DFT results

We ran DFT (r2SCAN) on the complex formed by a hydrogen interstitial defect and a lanthanum substitutional on hafnium in monoclinic HfO2 (net spin 1 μB at charge +1 and 0 μB at charge 0, in a metastable form at charge 0) (remark: one charge would lose its carrier to a band) and found that its mass-weighted displacement ΔQ between the charge states (+1/0) is 3.21 amu^½ Å and its largest displacement of an atom between the charge states (+1/0) is 0.17 Å.